Relaxed structures from a DFT study of the aqueous equilibrium [Cu(C6H4N3)(H2O)] + C6H4N3⁻ ⇌ [Cu(C6H4N3)2]⁻ + H2O; ligand, in any protonation state: benzotriazole

They can include metastable forms and fragments. Learned potentials proposed many of the starting structures.

A dissolved species (12 C, 1 Cu, 8 H and 6 N atoms, charge -1, singlet), relaxed in B3LYP-D4 in a continuum of water:
27
pbc="F F F"
Cu -0.283 -0.262 1.574
C -3.292 -2.533 0.044
C -3.992 -3.079 -1.052
C -3.526 -2.768 -2.321
C -2.389 -1.933 -2.514
C -1.692 -1.39 -1.445
C -2.163 -1.704 -0.154
N -1.735 -1.354 1.096
N -2.554 -1.937 1.99
N -3.488 -2.642 1.395
H -4.865 -3.718 -0.903
H -4.039 -3.169 -3.198
H -2.061 -1.718 -3.534
H -0.82 -0.749 -1.591
C 2.931 2.204 1.95
C 3.929 3.027 1.387
C 3.942 3.153 0.006
C 2.99 2.482 -0.813
C 2.004 1.671 -0.272
C 1.988 1.54 1.132
N 1.182 0.841 1.986
N 1.612 1.071 3.239
N 2.649 1.876 3.25
H 4.659 3.541 2.016
H 4.698 3.781 -0.473
H 3.042 2.614 -1.897
H 1.273 1.155 -0.898

A dissolved species (12 C, 1 Cu, 8 H and 6 N atoms, charge -1, singlet), relaxed in B3LYP-D4 in a continuum of water:
27
pbc="F F F"
Cu -1.094 -0.728 0.408
C 0.653 -3.707 -1.75
C 1.476 -4.155 -2.804
C 2.067 -3.186 -3.602
C 1.854 -1.798 -3.369
C 1.047 -1.345 -2.336
C 0.445 -2.327 -1.524
N -0.39 -2.248 -0.444
N -0.666 -3.503 -0.045
N -0.062 -4.39 -0.801
H 1.638 -5.22 -2.981
H 2.712 -3.488 -4.43
H 2.343 -1.073 -4.026
H 0.883 -0.28 -2.157
C -2.121 2.737 2.286
C -1.782 3.957 2.908
C -0.434 4.271 2.995
C 0.568 3.402 2.48
C 0.249 2.2 1.866
C -1.12 1.877 1.776
N -1.784 0.803 1.252
N -3.102 1.004 1.435
N -3.332 2.143 2.046
H -2.553 4.622 3.303
H -0.127 5.206 3.471
H 1.617 3.695 2.574
H 1.017 1.533 1.469

A dissolved species (12 C, 1 Cu, 8 H and 6 N atoms, charge -1, singlet), relaxed in B3LYP-D4 in a continuum of water:
27
pbc="F F F"
Cu 0.177 0.101 0.276
C -1.789 -2.752 2.418
C -2.932 -3.226 3.097
C -4.037 -2.39 3.138
C -4.024 -1.106 2.524
C -2.907 -0.628 1.854
C -1.781 -1.475 1.81
N -0.541 -1.337 1.252
N 0.154 -2.46 1.508
N -0.561 -3.318 2.199
H -2.94 -4.212 3.568
H -4.944 -2.717 3.653
H -4.921 -0.484 2.585
H -2.895 0.358 1.384
C 2.019 2.882 -2.061
C 2.973 3.249 -3.034
C 3.773 2.24 -3.549
C 3.642 0.89 -3.117
C 2.708 0.516 -2.162
C 1.893 1.539 -1.636
N 0.893 1.536 -0.704
N 0.446 2.799 -0.577
N 1.095 3.619 -1.37
H 3.072 4.285 -3.365
H 4.525 2.48 -4.305
H 4.297 0.131 -3.554
H 2.606 -0.519 -1.829

A dissolved species (12 C, 1 Cu, 8 H and 6 N atoms, charge -1, singlet), relaxed in B3LYP-D4 in a continuum of water:
27
pbc="F F F"
Cu 0.68 -0.512 0.413
C -2.628 -0.294 2.588
C -3.495 -0.438 3.696
C -4.792 0.021 3.546
C -5.243 0.614 2.329
C -4.406 0.762 1.236
C -3.077 0.298 1.375
N -2.032 0.297 0.509
N -1.024 -0.265 1.174
N -1.325 -0.636 2.417
H -3.151 -0.892 4.628
H -5.496 -0.071 4.377
H -6.278 0.959 2.266
H -4.753 1.217 0.306
C 2.86 -0.258 -1.543
C 2.292 0.554 -2.544
C 3.096 0.861 -3.632
C 4.431 0.381 -3.736
C 4.994 -0.419 -2.753
C 4.187 -0.739 -1.641
N 4.435 -1.49 -0.522
N 3.348 -1.477 0.214
N 2.374 -0.748 -0.363
H 1.266 0.922 -2.463
H 2.698 1.489 -4.433
H 5.022 0.653 -4.614
H 6.019 -0.789 -2.831

A dissolved species with 12 outer waters (12 C, 1 Cu, 32 H, 6 N and 12 O atoms, charge -1, singlet), relaxed in B3LYP-D4 in a continuum of water:
63
pbc="F F F"
Cu 0.708 -0.312 -1.481
C -2.84 -1.862 -2.797
C -3.633 -2.642 -3.666
C -2.989 -3.235 -4.738
C -1.591 -3.07 -4.96
C -0.801 -2.307 -4.115
C -1.45 -1.7 -3.021
N -0.996 -0.912 -2.005
N -2.041 -0.619 -1.221
N -3.149 -1.167 -1.664
H -4.704 -2.768 -3.494
H -3.561 -3.849 -5.438
H -1.135 -3.562 -5.822
H 0.27 -2.179 -4.281
C 4.182 1.468 -0.305
C 5.346 2.226 -0.55
C 5.623 2.541 -1.871
C 4.774 2.122 -2.935
C 3.628 1.376 -2.706
C 3.343 1.052 -1.365
N 2.318 0.361 -0.782
N 2.53 0.36 0.539
N 3.626 1.006 0.856
H 5.995 2.548 0.267
H 6.513 3.128 -2.11
H 5.039 2.399 -3.958
H 2.974 1.055 -3.519
O -0.804 1.502 2.862
H -0.193 2.28 2.84
H -0.212 0.716 2.766
O -1.363 -1.911 1.278
H -1.537 -1.321 0.516
H -2.19 -1.821 1.824
O -3.709 -1.52 2.58
H -4.262 -1.341 1.782
H -3.6 -0.647 3.026
O 1.027 3.522 2.519
H 1.854 3.063 2.805
H 0.999 3.44 1.538
O 0.802 -0.69 2.443
H 1.398 -0.364 1.716
H 0.072 -1.204 2.02
O -1.299 -4.221 -0.292
H -1.531 -3.898 -1.176
H -1.337 -3.42 0.28
O -1.731 1.823 0.259
H -1.859 0.951 -0.179
H -1.478 1.622 1.191
O 3.274 2.13 3.387
H 2.874 1.408 3.923
H 3.514 1.698 2.527
O 0.577 3.23 -0.242
H 1.208 2.663 -0.709
H -0.243 2.68 -0.158
O 1.984 0.058 4.788
H 1.529 -0.332 4.004
H 2.587 -0.633 5.099
O -3.285 0.936 3.804
H -3.263 0.874 4.771
H -2.366 1.191 3.54
O -5.143 -1.055 0.245
H -4.483 -1.118 -0.502
H -5.793 -1.751 0.066

A dissolved species with 12 outer waters (12 C, 1 Cu, 32 H, 6 N and 12 O atoms, charge -1, singlet), relaxed in B3LYP-D4 in a continuum of water:
63
pbc="F F F"
Cu -0.882 0.262 -0.947
C -4.026 -0.756 1.25
C -4.848 -1.546 2.084
C -6.015 -0.962 2.544
C -6.376 0.374 2.195
C -5.579 1.158 1.379
C -4.384 0.574 0.904
N -3.392 1.062 0.113
N -2.504 0.079 -0.008
N -2.835 -1.022 0.65
H -4.568 -2.567 2.351
H -6.684 -1.532 3.192
H -7.31 0.783 2.587
H -5.855 2.181 1.113
C 1.206 1.149 -2.87
C 0.563 2.12 -3.665
C 1.327 2.716 -4.654
C 2.694 2.369 -4.861
C 3.331 1.417 -4.083
C 2.565 0.803 -3.07
N 2.881 -0.147 -2.141
N 1.802 -0.371 -1.425
N 0.773 0.382 -1.829
H -0.483 2.385 -3.5
H 0.876 3.477 -5.296
H 3.247 2.873 -5.658
H 4.379 1.151 -4.24
O 2.121 1.072 1.189
H 1.734 1.92 0.852
H 2.081 0.46 0.432
O 4.409 0.408 2.492
H 3.625 0.783 2.021
H 5.174 0.871 2.118
O 4.125 -2.153 1.394
H 4.438 -2.078 0.463
H 4.272 -1.263 1.789
O -1.651 -4.374 3.251
H -1.271 -3.604 2.759
H -1.794 -5.051 2.573
O 4.723 -2.106 -1.35
H 4.157 -2.899 -1.48
H 4.161 -1.359 -1.682
O -0.024 0.411 2.843
H -0.288 -0.503 2.587
H 0.778 0.59 2.3
O 2.848 -4.24 -1.395
H 2.284 -3.709 -0.782
H 2.333 -4.307 -2.214
O -0.665 -2.166 1.954
H -1.419 -1.872 1.381
H 0.109 -2.311 1.356
O -1.399 2.58 1.843
H -1.01 1.751 2.221
H -2.12 2.274 1.265
O 0.774 3.277 0.32
H 1.092 4.143 0.615
H -0.05 3.109 0.845
O 1.573 -2.507 0.375
H 1.598 -1.743 -0.257
H 2.409 -2.391 0.891
O -2.842 3.209 -1.604
H -3.094 2.467 -0.996
H -3.097 2.9 -2.485

A dissolved species with 12 outer waters (12 C, 1 Cu, 34 H, 6 N and 13 O atoms, charge -1, singlet), relaxed in B3LYP-D4 in a continuum of water:
66
pbc="F F F"
Cu -0.369 1.516 -0.229
C 3.063 1.792 -2.42
C 3.845 2.363 -3.447
C 3.274 3.4 -4.166
C 1.958 3.87 -3.888
C 1.18 3.318 -2.883
C 1.756 2.263 -2.147
N 1.291 1.503 -1.113
N 2.254 0.633 -0.786
N 3.317 0.777 -1.543
H 4.853 2.001 -3.658
H 3.841 3.874 -4.971
H 1.557 4.691 -4.487
H 0.171 3.676 -2.667
C -3.907 1.914 1.771
C -4.934 2.689 2.353
C -4.821 4.064 2.24
C -3.721 4.674 1.568
C -2.708 3.926 0.994
C -2.817 2.524 1.105
N -2.022 1.504 0.671
N -2.597 0.356 1.048
N -3.715 0.565 1.704
H -5.775 2.219 2.867
H -5.591 4.706 2.674
H -3.683 5.765 1.509
H -1.864 4.39 0.479
O 1.018 -1.896 -0.298
H 0.494 -1.93 -1.139
H 1.513 -1.048 -0.357
O 4.716 -1.762 1.468
H 4.08 -1.058 1.744
H 5.046 -1.452 0.59
O -2.876 -3.542 2.097
H -3.577 -2.91 2.391
H -2.076 -2.978 1.983
O -3.635 -3.902 -0.482
H -3.346 -3.847 0.469
H -3.06 -4.572 -0.882
O -0.81 -1.714 1.72
H -0.165 -1.804 0.973
H -1.447 -1.018 1.428
O 5.432 -0.991 -1.115
H 5.144 -1.827 -1.545
H 4.7 -0.344 -1.303
O 4.511 -3.479 -2.069
H 3.884 -3.391 -2.802
H 3.946 -3.613 -1.263
O 3.073 -3.655 0.257
H 2.286 -3.101 0.038
H 3.65 -3.041 0.773
O -0.527 -1.77 -2.531
H -1.419 -1.624 -2.117
H -0.621 -2.582 -3.052
O -2.925 -1.372 -1.318
H -3.198 -2.277 -1.028
H -2.775 -0.875 -0.489
O 2.92 0.286 2.018
H 2.599 0.382 1.096
H 2.124 0.048 2.551
O -4.842 -1.709 2.772
H -4.481 -0.849 2.411
H -4.918 -1.568 3.727
O 0.689 -0.35 3.531
H 0.123 -0.888 2.919
H 0.915 -0.95 4.258
